DFT results

We ran PBEsol on Sc2PdAu (P4/mmm) and found that its D(E) averaged from about 0.4 eV below to about 0.4 eV above E_F is 0.786 states/eV per atom.
We ran r2SCAN on Sb substituting for Sn in Cu7Sn (Fm-3m) (1 in 4) and found that its cell parameter a is 7.424 Å, its mean distance between the dopant and its 12 nearest neighbours is 2.629 Å and its change in average atomic volume is 0.145 %.
When the (11-20) surface of MgTi5 (P-6m2) (5.8 Å film) is calculated with HSE06, the calculated band gap is 0.00 eV.
We ran MS0 on a sheet of TeAsCl (P3m1) (1 layer) and found that its calculated band gap is 1.87 eV.
When a nanosheet of Pb2GeBr6 (#162) (2 layers) is calculated with rVV10, the IP is 6.82 eV.
We ran LDA on HfZr2SSe5 (#156) and found that its calculated maximum gap around the Fermi energy is 0.339 eV and its calculated HOMO-LUMO gap is 0.339 eV.
We ran PBEsol on Hf-site Mn (14-fold site) in Hf3GaC (#63) (16.7% Mn) and found that its D(E) averaged from about 0.4 eV below to about 0.4 eV above E_F is 0.585 states/eV per atom, its spin polarization P close to the Fermi level is -15.30 %, its total spin magnetic moment of the cell is 2.103 Bohr magnetons and its maximum local spin moment is 2.287 Bohr magnetons.
We ran rev-vdW-DF2 on Sn-site Si in Zn2SnGeAs4 (#82) (1 in 5) and found that its calculated HOMO-LUMO gap is 0.110 eV.